| Compound | Space group | System | Theory | Remark | Result |
|---|---|---|---|---|---|
| Sc₄IrAu | P4/mmm | - | DFT (PBEsol) | - | mean density of states in a window of roughly ±0.2 eV centred on E_F 1.385 states/eV per atom; near-E_F spin polarization 23.05 %; largest atomic spin magnetic moment 0.234 μ_B |
| Cu2HfP2 | P-3m1 | - | PET-OMAD-S (machine-learned potential) | without LO-TO splitting | ω_max(Γ) 369 cm-1 |
| Cd₃Ga₂ | P-3m1 | on the lattice of Ag3Ga2 | MS-B86bl | doubtful | mean density of states in a window of roughly ±0.2 eV centred on E_F 0.320 states/eV per atom |
| TaSi | I4₁/amd | - | optB88-vdW | doubtful: it includes the strain energy of another functional's geometry | formation energy from the elements -0.09 eV per atom |
| LuRuSn | P4/nmm | - | HSE12s | - | mean density of states in a window of roughly ±0.2 eV centred on E_F 0.491 states/eV per atom |
| In₆P₃AsSb₂ | P3m1 | - | PET-OMAD-S (machine-learned potential) | without LO-TO splitting | ω_max(Γ) 311 cm-1 |
| Pb₄At₅I₃ | Cm | - | BEEF-vdW | - | calculated E_g 2.07 eV |
| Mg₂NiO₃ | Immm | -1.5% uniaxial strain along [100] | PBE0-1/3 | - | net spin moment 0.00 μ_B/atom |